When ordered Sn$_{0.25}$Si$_{0.25}$Ge$_{0.5}$ in R3m, #160 (-1.5% (0001) biaxial strain) is calculated with SevenNet-l3i5 (machine-learned potential), the atomic volume is 24.9 A^3/atom.
When Al$_{2}$CuAg in R3m, #160 is calculated with EAM (force field) (remark: doubtful: it relaxed to a cell whose proportions differ from the given one's by over 8%; without LO-TO splitting), the highest Γ-point phonon frequency is 268 cm⁻¹.
When Pd$_{2}$Ti in I4/mmm, #139 (uniaxial strain ∥ [001]: -1%) is calculated with SOGGA11 (remark: without LO-TO splitting), the highest Γ-point phonon frequency is 197 cm⁻¹.
We ran DFT (PBEsol) on ordered MgHf$_{0.5}$Zr$_{0.5}$Au$_{2}$ in P4/mmm, #123 (in the unit cell of Mg$_{2}$HfZrRh$_{4}$) and found that its calculated band gap is 0.00 eV.
When GeSiC in P3m1, #156 is calculated with DFT (PBEsol), the product of resistivity and electron mean free path along the c direction is 20.17 10⁻¹⁶ Ω m².
When Ni$_{5}$Fe$_{3}$ in P2/m, #10 is calculated with PET-OMat-S (machine-learned potential), the ΔH$_{f}$ is -0.05 eV atom⁻¹.
When CdNa$_{2}$SiS$_{3}$Te in Cm, #8 is calculated with DFT (PBEsol) (remark: without LO-TO splitting), the highest Γ-point phonon frequency is 533 cm⁻¹.
We ran rVV10 on Sc4Se3SCl4 in Fmm2 and found that its minimum optical phonon frequency ω$_{min}$ at the Γ point (imaginary modes negative) is 79.53 cm⁻¹.
We ran HSE06 hybrid DFT on Ga$_{2}$Ir$_{6}$YGd$_{3}$ in R3m, #160 and found that its atomic volume is 18.0 A^3/atom.
When AuPd$_{4}$ in Immm, #71 (+1% (010) biaxial strain) is calculated with r2SCAN meta-GGA, the atomic volume is 15.5 A^3/atom.
When Pd$_{2}$Ta$_{3}$ in I4/mmm, #139 (-2% (001) biaxial strain) is calculated with r2SCAN meta-GGA, the out-of-plane strain ε$_{⊥}$ for the (001) orientation is 2.926 %.
When Mg$_{3}$Ba in P6$_{3}$/mmc, #194 is calculated with HSE06 hybrid DFT, the calculated band gap is 0.00 eV.
When NiGeO3 in R-3 is calculated with MACE-MPA-0 (machine-learned potential), the B$_{0}$ is 207 GPa.
We ran DFT-LDA on Li$_{3}$Pt in Pmmm, #47 and found that its near-Fermi-level density of states (DOS, window half-width ≈ 0.2 eV) is 0.318 states/eV per atom and its average v$_{F}$ is 6.597 10⁵ m/s.
When RhPt3Zn4 in P4/mmm (+4.5% shear strain between [100] and [001]) is calculated with WC, the near-Fermi-level density of states (DOS, window half-width ≈ 0.2 eV) is 0.220 states/eV per atom.
We ran MACE-MPA-0 (machine-learned potential) on ordered MgSn$_{2}$S$_{2.5}$Se$_{0.5}$ in Pmm2, #25 (remark: without LO-TO splitting) and found that its highest Γ-point phonon frequency is 282 cm⁻¹.
We ran r2SCAN meta-GGA on Zn$_{2}$SrCs$_{2}$Se$_{2}$S$_{2}$ in C2/m, #12 and found that its atomic volume is 29.8 A^3/atom.
When ZnBeMgSe$_{3}$ in P3m1, #156 is calculated with DFT (PBEsol), the average electron effective mass is 0.15 m_e.
We ran r2SCAN meta-GGA on CuYOS in P4/nmm, #129 (under 5 GPa pressure) (remark: without LO-TO splitting) and found that its highest Γ-point phonon frequency is 574 cm⁻¹.
When ordered In$_{0.8}$Al$_{0.2}$As in Imm2, #44 is calculated with mBEEF, the ΔH$_{f}$ is -0.39 eV atom⁻¹.
We ran HSE06 hybrid DFT on ordered CsLiCdTe$_{1.5}$Se$_{0.5}$ in C2, #5 and found that its highest zone-center phonon frequency of the computed cell is 301.5 cm⁻¹ and its mixing energy relative to CsLiCdTe$_{2}$ and CsLiCdSe$_{2}$ in the I$\bar{4}$m2 structure is 6.156 meV per atom.
When ordered Ga$_{0.75}$In$_{0.25}$P$_{0.75}$Sb$_{0.25}$ in Amm2, #38 is calculated with WC, the ΔH$_{f}$ is -0.25 eV atom⁻¹.
We ran DFT (PBEsol) on Al2NP in R3m (at 10 GPa) and found that its atomic volume is 13.8 A^3/atom.
When Al$_{2}$Ru$_{4}$WTi in P4/mmm, #123 is calculated with DFT (PBEsol), the B$_{0}$ is 257 GPa.